{"compound": "Sr2InUO6", "space_group": "P21/c", "method": "r2SCAN+U", "minimum uranium–oxygen bond distance d_min [Å]": 2.15, "minimum indium–oxygen bond distance d_min [Å]": 2.18, "minimum strontium–oxygen bond distance d_min [Å]": 2.51}
{"compound": "ScPd2Ga2Sn", "space_group": "P-3m1", "method": "r²SCAN", "minimum palladium–gallium bond distance d_min [Å]": 2.59, "minimum scandium–gallium bond distance d_min [Å]": 2.85, "minimum palladium–tin bond distance d_min [Å]": 2.99}
{"compound": "Mn2Fe", "space_group": "C2/c", "method": "r²SCAN", "shortest Mn–Mn distance [Å]": 2.58, "minimum manganese–iron bond distance d_min [Å]": 2.59}
{"compound": "TiTa4S10", "space_group": "R3m", "method": "r2SCAN+rVV10", "minimum titanium–sulfur bond distance d_min [Å]": 2.43, "minimum tantalum–sulfur bond distance d_min [Å]": 2.47}
{"compound": "VCo3Ni12", "space_group": "P4/mmm", "method": "r²SCAN", "minimum cobalt–nickel bond distance d_min [Å]": 2.46, "shortest Ni–Ni distance [Å]": 2.47, "minimum vanadium–nickel bond distance d_min [Å]": 2.47}
{"compound": "LaPd6Sn", "space_group": "P4/mmm", "method": "r²SCAN", "shortest Pd–Pd distance [Å]": 2.80, "minimum palladium–tin bond distance d_min [Å]": 2.80, "minimum lanthanum–palladium bond distance d_min [Å]": 2.93}
{"compound": "Rb3Na4Au4", "space_group": "Immm", "method": "r²SCAN", "shortest Au–Au distance [Å]": 2.91, "minimum sodium–gold bond distance d_min [Å]": 3.08, "minimum rubidium–gold bond distance d_min [Å]": 3.49}
{"compound": "MnNiGa2", "space_group": "P4/mmm", "method": "r²SCAN", "minimum manganese–gallium bond distance d_min [Å]": 2.59, "minimum nickel–gallium bond distance d_min [Å]": 2.59}